Task: estimate the r2SCAN+rVV10 result for a surface Al atom (bonded to 6 Ru and 2 Al, and to O of the adsorbate; 0.1 Å above the adsorbate-free surface's top heavy atom) beside intact adsorbed hexafluoroacetylacetone (enol) on bare, unpassivated (110) RuAl (at a coverage of 1.00/nm²).
Answer: Al-Ru bond length (min) 2.56 Å, distance from Al to its farthest bonded Ru neighbor 2.68 Å, length of the shortest aluminum–aluminum bond 2.93 Å, longest Al-Al bond distance 2.97 Å and Al–O bond length to the adsorbate 1.92 Å